| formula | system | functional | remark | core-level Si 2p3/2 binding energy (from the vacuum level of the adsorbate-free surface, calibrated to one measured line) [eV] | core-level Si 2p3/2 binding-energy shift (relative to the substrate's own line) [eV] |
|---|---|---|---|---|---|
| bare Si(111) reconstructed 2×2 with adatoms and rest atoms | surface Si atom (bonded to 3 Si, and to C of the adsorbate; 1.3 Å below the adsorbate-free surface's top heavy atom) beside reacted CO (inserted into a surface Si-Si bond), coverage 0.65 per nm² | PBEsol ΔSCF on r²SCAN+rVV10 geometries | the real surface's full reconstruction is left out; other products may be lower | 104.33 | 0.11 |